First-principles data

bare Mo(110), Mo(CO)6 adsorbed on a full inhibitor layer of octylphosphonic acid (bound by OctPO3H2 → PC8H18O3* + ½ H2; 5.9 per nm²), 1.54 nm² cell, gas at 10 Pa
functional: transition-state theory on optB88-vdW//r²SCAN+rVV10
remark: not checked against measurements; with estimated vibrations
lg θeq for molecular adsorption at 250 °C, with no reactions considered: -8.7

clean (100) surface of TiN, H2 adsorbed on a full inhibitor layer of ethanethiol (bound by EtSH → C2H5S* + ½ H2; 5.0 per nm²), 1.78 nm² surface unit cell
functional: RPBE//r²SCAN+rVV10
remark: r2SCAN+rVV10 missed its lab check on layers' densities and losses
molecular adsorption energy (negative if bound): 0.39 eV

clean (0001) surface of ruthenium, reaction C5H9O2* + H2O → tBuCOOH + OH* at a full inhibitor layer of pivalic acid (bound by tBuCOOH → C5H9O2* + ½ H2; 3.8 per nm²), lateral cell area 1.57 nm², under 10 Pa of gas
functional: transition-state theory on r²SCAN+rVV10
remark: this method missed its lab check on layers' densities and losses; with estimated vibrations
base-10 logarithm of the reactive sticking coefficient, 250 °C: -7.8

a-SiO2 slab with 4.1 surface OH per nm², reaction [C8H17O3P]H* + Hf(NMe2)4 → [C8H17O3P]Hf(NMe2)3* + HNMe2 (Hf(NMe2)4 = tetrakis(dimethylamido)hafnium) at a full inhibitor layer of octylphosphonic acid (bound by OctPO3H2 + OH* → PC8H18O3* + H2O; 4.1 per nm²), lateral cell area 1.45 nm², under 10 Pa of gas
functional: transition-state theory on ωB97M-V//r²SCAN+rVV10
remark: not checked against measurements; a product has no bond to the surface, and might desorb; one patch of a glass that a learned potential made; the slab has a lower form; with estimated vibrations
log10 of the reverse rate constant in s⁻¹ at 250 °C: 10.8